First-principles data

Task: estimate the PBEsol on HSE06+D3(BJ) geometries result for an S vacancy (charge -2; spin moment 2 μB; 1.5 Å into the monolayer MoS2 from the interface; nearest its centre are Mo at 2.3 Å, Mo at 2.4 Å and Mo at 2.5 Å) in a stack of a-HfO2-coated MoS2 monolayer (remark: atoms' shifts narrowly missed their lab check; one small model of the interface).
Answer: initial-state Mo 3d BE with the defect minus that without it, for one atom 2.3 Å from the defect center -1.26 eV, initial-state Mo 3d BE with the defect minus that without it, for one atom 2.4 Å from the defect center -1.22 eV, initial-state Mo 3d BE with the defect minus that without it, for one atom 2.5 Å from the defect center -1.24 eV, average initial-state S 2p BE shift due to the defect for 2 atoms 3.0 Å from its center -0.69 eV, change in S 2p binding energy on introducing the defect (initial-state model, single atom, lower in value of 2 kinds of site 3.1 Å from the defect centre) -1.00 eV and initial-state contribution to the defect-induced S 2p binding-energy shift ΔE_B, averaged over 2 atoms 3.1 Å from the defect center (algebraically higher of 2 distinct shifts at that distance) -0.68 eV

Q: What does PBEsol on r²SCAN geometries give for interstitial H (3.3 Å into the electrode from the electrode's outer plane; nearest its centre are H at 0.0 Å, Mo at 1.9 Å and Mo at 1.9 Å) in a stack of sandwich of non-crystalline Al2O3 between molybdenum (110) slabs enriched in oxygen by 6.2 atoms per nm² (remark: atoms' shifts narrowly missed their lab check; one small model of the interface; the stack has a lower, rebuilt form)?
A: The average initial-state Mo 3d BE shift due to the defect for the 2 atoms in the lower-valued of 2 groups 1.9 Å from its center is -0.01 eV, the initial-state contribution to the defect-induced Mo 3d binding-energy shift ΔE_B, averaged over 2 atoms 1.9 Å from the defect center (algebraically higher of 2 distinct shifts at that distance) is 0.02 eV, the average initial-state Mo 3d BE shift due to the defect for 2 atoms 2.7 Å from its center is 0.01 eV, the initial-state Mo 3d BE with the defect minus that without it, for one atom 3.0 Å from the defect center is 0.02 eV, the initial-state Mo 3d BE with the defect minus that without it, for one atom 3.1 Å from the defect center is 0.03 eV and the average initial-state Mo 3d BE shift due to the defect for 2 atoms 3.5 Å from its center is 0.01 eV.